DFT results

With r2SCAN, we obtain for CdZn2SeTe2 (Cm) a directional harmonic mean hole mass ⟨1/mh*⟩⁻¹ of 0.243 m₀.

Calculations on alumotantite (aluminum tantalate) ([010] axis strained by +2%, remaining dimensions unchanged) with PBE yield a directional harmonic mean hole mass ⟨1/mh*⟩⁻¹ of 1.472 m₀.

Calculations on LuYAl2O6 (#155) (at a pressure of 1.5 GPa) with r2SCAN yield a directional harmonic mean hole mass ⟨1/mh*⟩⁻¹ of 0.936 m₀.

With PBEsol, we obtain for ordered Hg0.4Mg0.6S0.8Se0.2 (#160) (biaxially strained by +2% in the (0001) plane, cell otherwise fixed) (remark: doubtful: the gap is so narrow that the bands may be inverted) a directional harmonic mean hole mass ⟨1/mh*⟩⁻¹ of 0.159 m₀.

Calculations on a two-dimensional crystal of indium sulfide with PBE+D4 yield a directional harmonic mean hole mass ⟨1/mh*⟩⁻¹ of 0.525 m₀.

With revTPSS, we obtain for Pb2HfSnO6 (P4/mmm) (at 5 GPa) (remark: doubtful) a directional harmonic mean hole mass ⟨1/mh*⟩⁻¹ of 0.476 m₀.

With revPBE, we obtain for Sr2ScNbO6 (#38) (remark: doubtful) a directional harmonic mean hole mass ⟨1/mh*⟩⁻¹ of 1.512 m₀.

With PBE, we obtain for ordered Hf0.5Zr0.5O2 (#7) (biaxially strained by +0.75% in the (010) plane) a directional harmonic mean hole mass ⟨1/mh*⟩⁻¹ of 1.880 m₀, a strain energy of 1.626 meV/atom and a mean in-plane normal stress in the tension-positive convention of 3.221 GPa.

Calculations on ordered MgSn0.5Si0.5N2 (#5) (biaxially strained by +2.4% in the (001) plane) with PBE yield a directional harmonic mean hole mass ⟨1/mh*⟩⁻¹ of 4.560 m₀, a strain energy of 11.29 meV/atom and a mean in-plane normal stress in the tension-positive convention of 6.006 GPa.

Calculations on LaAgSTe (#14) with WC yield a directional harmonic mean hole mass ⟨1/mh*⟩⁻¹ of 0.323 m₀.

With PBEsol, we obtain for MgGaAlO4 (#74) ([100] axis strained by -2.4%, remaining dimensions unchanged) (remark: doubtful) a directional harmonic mean hole mass ⟨1/mh*⟩⁻¹ of 1.579 m₀.

With PBE, we obtain for ordered W0.75Mo0.25Se2 (#25) (biaxially strained by +4.5% in the (010) plane) a directional harmonic mean hole mass ⟨1/mh*⟩⁻¹ of 0.684 m₀.

Calculations on silica (#33) (biaxially strained by +3% in the (001) plane) with SCAN (remark: doubtful) yield a directional harmonic mean hole mass ⟨1/mh*⟩⁻¹ of 1.764 m₀.

Calculations on α-Si3N4 (P31c) with vdW-DF-cx yield a directional harmonic mean hole mass ⟨1/mh*⟩⁻¹ of 1.348 m₀.

Calculations on SrTiO3 (P4mm) with GLLB-SC (remark: doubtful) yield a directional harmonic mean hole mass ⟨1/mh*⟩⁻¹ of 1.355 m₀.

With r2SCAN, we obtain for RbLaS2 (#166) ([0001] axis strained by +1.6%, remaining dimensions unchanged) a directional harmonic mean hole mass ⟨1/mh*⟩⁻¹ of 0.754 m₀.

Calculations on arsenic triiodide (#148) (at a pressure of 4 GPa) with LDA yield a directional harmonic mean hole mass ⟨1/mh*⟩⁻¹ of 0.506 m₀.

With PBEsol, we obtain for iodine pentoxide (#14) (biaxially strained by +3% in the (010) plane, cell otherwise fixed) a directional harmonic mean hole mass ⟨1/mh*⟩⁻¹ of 2.729 m₀, a strain energy of 4.862 meV/atom and a mean in-plane normal stress in the tension-positive convention of 1.555 GPa.

Calculations on TiGe2O6 (#5) (-1.5% uniaxial deformation along [001]) with optB88-vdW (remark: doubtful) yield a directional harmonic mean hole mass ⟨1/mh*⟩⁻¹ of 3.663 m₀.

With r2SCAN+D3(BJ), we obtain for GaBP2 (#115) a directional harmonic mean hole mass ⟨1/mh*⟩⁻¹ of 0.244 m₀, a Voigt–Reuss–Hill shear modulus of 89.00 GPa, an aggregate Young's modulus Y (VRH) of 215.2 GPa, a second-order elastic constant C11 of 245.7 GPa and a second-order elastic constant C12 of 35.12 GPa.

With rVV10, we obtain for ordered GeS0.5Se0.5 (#1) a directional harmonic mean hole mass ⟨1/mh*⟩⁻¹ of 0.509 m₀, a Voigt–Reuss–Hill shear modulus of 16.31 GPa, an aggregate Young's modulus Y (VRH) of 41.22 GPa, an ω_max(Γ) of the simulation cell of 280.0 cm^-1, an energy relative to the Pm ordering of 0.010 meV/atom and a Poisson's ratio (Voigt–Reuss–Hill average) of 0.264.

With PBE+D3(BJ), we obtain for CsSb2Se4 (#2) (biaxially strained by +2% in the (001) plane) a directional harmonic mean hole mass ⟨1/mh*⟩⁻¹ of 0.681 m₀, a strain energy of 3.277 meV/atom and a mean in-plane normal stress in the tension-positive convention of 0.817 GPa.

Calculations on ordered Cd0.2Zn0.8Se (#119) (shear strain of +0.75% between the [110] and [001] directions) with PBE yield a directional harmonic mean hole mass ⟨1/mh*⟩⁻¹ of 0.205 m₀, a strain energy of 0.142 meV/atom and a stress in shear of 0.240 GPa.

Calculations on a two-dimensional crystal of ordered W0.5Mo0.5S1.5Se0.5 (uniaxially strained in-plane by -1.6%, normal to a shortest lattice vector) with PBEsol yield a directional harmonic mean hole mass ⟨1/mh*⟩⁻¹ of 0.524 m₀, a strain energy of 3.354 meV/atom and a uniaxial membrane stress (negative in compression) of -2.248 N/m.